| Crystal | System | Functional | Remark | Lowest unoccupied state in the upper half of the slab, referenced to the vacuum level [eV] |
|---|---|---|---|---|
| bixbyite-type Y2O3(111) with 9.3 HCl per nm² adsorbed on the clean surface | 1.94 nm² surface cell | r2SCAN+rVV10 | a rebuilt layer, which a real surface needn't reach | -2.68 |
| restructured a-Si3N4 bearing F and NH, with 5.2 N nm⁻² each replaced by 3 F | 1.16 nm² surface cell | r2SCAN+rVV10 | a rebuilt layer, which a real surface needn't reach; one patch of a glass that a learned potential made | -1.99 |